First-principles data

crystal, system, functional, remark, result
H at an interstitial site in amorphous Ga-Zn oxide (Ga:Zn = 1:1 at. ratio), "simulation cell of 162 atoms, sample ID 2, Fermi level at the conduction band bottom, energies vs. ½H2", DFT (r2SCAN), a learned potential made the glass; not checked against measurements; includes a lasting rearrangement of the glass, "defect formation energy at the lowest-energy site (q = -1, OH beside two trapped electrons) -0.13 eV"
reaction iPr-amd* → CH3CH(CH3)NCCH3* + CH3CH(CH3)N* on Ni/Si-terminated NiSi(111), "iPr-amd: N,N'-diisopropylacetamidinate", RPBE//rev-vdW-DF2, -, "forward barrier Ea,fwd, referenced to the adsorbed reactant 0.52 eV"